Simulation summary

clean Si(001)-2×1, reaction Ga (adatom) + Si (top layer) → Ga (top layer) + Si (adatom) (incorporation of an adatom), 2.36 nm² cell
functional: r²SCAN+rVV10
average bond length between the Ga adatom and the host atoms: 2.60 Å
average distance from the top-layer Ga atom to its bonded host neighbors: 2.38 Å

wurtzite CoO(0001) with 5.7 bridging OH per nm² (a model of cobalt's native oxide), reaction MoCl5 → MoCl4* + Cl* at a full inhibitor layer of acetic acid (bound by AcOH + OH* → C2H3O2* + H2O; 5.7 per nm²), 1.40 nm² cell
functional: rev-vdW-DF2//r²SCAN+rVV10
remark: not checked against measurements; a surface atom is drawn up, over an unknown barrier; this method nearly closes the oxide's gap
reaction energy from the separated reactants to the adsorbed products: -0.65 eV

heavily aluminum-doped 3C-SiC (F-43m) with 1.56% carbon-site substitution (7.6×10²⁰ cm⁻³), periodically repeated neutral dopants, lattice constants fixed at the undoped r2SCAN values, no SOC
functional: TASK on r²SCAN geometries
remark: not checked against measurements; one dopant per cell can't show mixed charge states
ratio of free-carrier concentration in the host bands to dopant concentration: 0.00

the intermediate in the aqueous cleavage of the Si-O bond of Si(OH)3-OSiH3 (a cluster model of SiO2) by HF2⁻, 3 further explicit waters, etchant at 1 mol/L, associative path; at this point: adduct
functional: B3LYP-D4/C-PCM
distance between the central Si and the leaving O: 1.715 Å
d(Si–F) of the new bond: 1.761 Å
entering group–reaction centre–leaving group bond angle: 178 °

Cd-doped, O-deficient tetragonal Hf0.5Zr0.5O2 (P42/nmc) with Cd on 6.25% of cation sites and compensating vacancies on 3.12% of O sites, zero stress, one Hf15Zr15Cd2O62 special quasirandom structure (SQS)
functional: r²SCAN+rVV10
remark: not checked against measurements; the tetragonal cell is distorted, and is tetragonal only on average
calculated bandgap energy (counting any defect levels): 4.10 eV

acetylacetone (enol) adsorbed on hydroxylated monoclinic ZrO2(-111), with 4.5 bridging OH per nm², coverage 0.75 per nm², reacted: split into C5H7O2 (on Zr) and H (on O), 1 O-H bond opened
functional: ωB97M-V//r²SCAN+rVV10
remark: not checked against measurements; other products may be lower
reactive chemisorption energy, gas-phase reference (negative = exothermic): -1.89 eV

α-cristobalite SiO2(101) with 4.9 single silanols per nm², reaction OH* + BuSH → SBu* + H2O (BuSH = butanethiol), 1.63 nm² cell, gas at 10 Pa
functional: transition-state theory on rev-vdW-DF2//r²SCAN+rVV10
remark: this method missed its lab check on sticking probabilities
log10(r_net / s⁻¹) per site at 150 °C, competing reactions neglected: -11.8
log10(r_net / s⁻¹) per site at 250 °C, competing reactions neglected: -9.9
log10(r_net / s⁻¹) per site at 350 °C, competing reactions neglected: -8.5
log10(r_net / s⁻¹) per site at 450 °C, competing reactions neglected: -7.6

N dangling bond (backed by three Ga) near the interface of SiO2 on the polar faces of GaN, 0.9 Å into the GaN from interface 2, the N face, (000-1), of GaN against SiO2, total charge +1, reaction: N-H + H on an anion → bare N + H2
functional: DFT-r2SCAN
remark: one path at one site in one model; more than one step, with one saddle converged; the reactants have a lower arrangement; a lower spin state wasn't relaxed; only H's modes are counted; not checked against measurements
vibrational zero-point term in the forward activation barrier for ¹H: -0.303 eV
zero-point energy contribution to the forward reaction barrier for deuterium: -0.214 eV
zero-point contribution to the barrier of the back reaction with hydrogen: -0.017 eV
ΔZPE of the reverse barrier with deuterium: -0.012 eV
ΔE_ZPE (reaction, H): -0.286 eV
reaction ZPE change, products minus reactants, with D: -0.202 eV

gas-phase reaction BeEt2 → BeHEt + C2H4
functional: CCSD(T)//PBE0-D3(BJ)
remark: not checked against measurements
ΔrH(298 K): 120.0 kJ mol⁻¹

single Ge atom adsorbed on a suspended 2H-MoS2 monolayer
functional: r²SCAN+rVV10
remark: not checked against measurements
binding energy of the free neutral atom to the sheet (positive if bound): 1.35 eV

P + Ba system (two neutral atoms in free space), lowest of the calculated electronic states
functional: scalar-relativistic r²SCAN
ε_HOMO(R = 0.6 Å): -3.21 eV
ε_HOMO(R = 0.7 Å): -4.15 eV
ε_HOMO(R = 0.8 Å): -4.02 eV
ε_HOMO(R = 0.9 Å): -3.22 eV
ε_HOMO(R = 1 Å): -3.47 eV
ε_HOMO(R = 1.1 Å): -2.78 eV

reaction Ir(EtCp)(CO)2* + O* → Ir(cyclo[C(CHCH3)CHCHCHCH])(CO)2* + OH* on Ir(111)
functional: rev-vdW-DF2
remark: this method missed its lab check
Ea relative to separately adsorbed reactants: 1.15 eV

zinc-blende gallium phosphide (F-43m), pair made of a vacant gallium site and a vacant phosphorus site, charge +1, spin 1/2, about Cs symmetry, nucleus: P with 4 Ga at 2.36 to 2.38 Å, 3.86 Å from the atom with the most spin, mean of 2 alike
functional: PBEsol on HSE06 geometries
net spin within the atom's Voronoi cell: 0.043 electrons

amorphous In-Ga-Zn-O (In:Ga:Zn = 1:1:2), O atom (neighbours Zn at 1.94 Å (which has 4 O), Zn at 2.10 Å (5 O), In at 2.18 Å (5 O), In at 2.30 Å (6 O)), defect-free, melt-quenched sample 3, broadened by 1 eV, energy scale aligned to the experimental peak of ZnO
functional: LAK with a full core hole on r²SCAN geometries
remark: not checked against measurements; a learned potential made the glass
O K-edge σ_abs at peak 1 of 2: 0.75 Mb
O K-edge XAS peak cross-section (peak 2 of 2): 1.12 Mb

inward C diffusion at Al-terminated θ-CuAl2(001), C areal density 1.4 nm⁻², from the energetically preferred site in the top 2.15 Å to that 2.15–4.3 Å below the surface
functional: RPBE on rescaled rev-vdW-DF2 geometries
remark: not checked against measurements
overall electronic energy barrier (w/o ZPVE): 0.45 eV

6-atom Al nanocluster on a single-layer 1T-PtSe2 nanosheet, best structure from the search, no reaction with the substrate
functional: DFT-PBEsol
remark: the same calculation in r2SCAN+rVV10 missed its lab check; a larger cell may hold a lower, longer shape; rests on an intact structure that is metastable against reacting with the surface; the program warned about an electronic state
energy required to detach a single atom from the cluster onto the bare surface as an isolated adatom: 0.81 eV

Cr + Cs system (two neutral atoms in free space), lowest electronic state found, relative to the separated-atom limit
functional: scalar-relativistic r²SCAN
remark: not checked against measurements
V(r = 1.3 Å): 50.97 eV
V(r = 1.4 Å): 34.66 eV
V(r = 1.5 Å): 23.71 eV
V(r = 1.6 Å): 16.36 eV
V(r = 1.8 Å): 7.681 eV
V(r = 2 Å): 3.611 eV

HF-adsorbed GaN(10-10) (surface density 3.0 HF nm⁻², no preadsorbed species), periodic surface cell, 0.99 nm² in area
functional: rev-vdW-DF2//r²SCAN+rVV10
change in vacuum level on surface modification, aligned to the potential in the slab interior: 1.10 eV

gaseous SF3Br, name: bromotrifluorosulfur
functional: B2GP-PLYP-D3(BJ)//ωB97X-D3(BJ)
remark: not checked against measurements
VIE: 11.77 eV
EA_v: 1.01 eV
EA_adiab: 2.54 eV
vertical electron detachment energy of the anion: 3.89 eV

gas-phase dissociative ionization e⁻ + In(O)Me → InMe + O⁺ + 2 e⁻
functional: PBE0-D3(BJ)//ωB97X-D3(BJ)
remark: not checked against measurements
thermochemical onset at 0 K: 17.12 eV

the aqueous cleavage of the Si-Ge bond of SiH(GeH3)(SiH3)-GeH3 (a cluster model of SiGe) by water, 3 further explicit waters, in pure water, associative path
functional: ωB97M-V/SMD//B3LYP-D4
remark: this method missed its lab check
electronic energy of the entrance-channel complex relative to the separated-reactant asymptote: -23.3 kJ mol⁻¹
electronic energy ΔE of transition state 1 (2 hydrogen transfers and Si–O bond formation) referenced to the free reactants: 71.9 kJ mol⁻¹
electronic energy of formation of the first intermediate (adduct) from the isolated reactants: 70.4 kJ mol⁻¹
E_elec rel. to isolated reactants (2nd intermediate, bond broken, new group on centre): 67.9 kJ mol⁻¹
electronic energy change from the separate reactants to transition state 3 (2 hydrogen transfers): 83.4 kJ mol⁻¹
product complex (PC) electronic energy relative to infinitely separated reactants: -59.1 kJ mol⁻¹

gaseous BiCl2(SH)
functional: PBE0-D3(BJ)
R(Bi-Cl), central atom-ligand: 2.435 Å
R(Bi-S), central atom-ligand: 2.497 Å
intrinsic atomic orbital charge on the central Bi: 1.02 e
Bader charge of the central Bi atom: 1.42 e

Si(001)-(2×1):H, reaction GaCH3(g) + H* → GaH(CH3)* (insertion in a surface bond) at a surface Si atom, simulation box cross-sectional area: 2.36 nm2
functional: transition-state theory on r²SCAN+rVV10
remark: not checked against measurements
base-10 log of the elementary-step rate constant, in s⁻¹, from the adsorbed initial state at 800 °C: 8.3
base-10 log of the elementary-step rate constant, in s⁻¹, from the adsorbed initial state at 1000 °C: 8.8

perovskite-structured SrZrO3, unstressed Pnma phase
functional: HSE06 on r²SCAN+rVV10 geometries
remark: not checked against measurements
calculated bandgap energy: 5.35 eV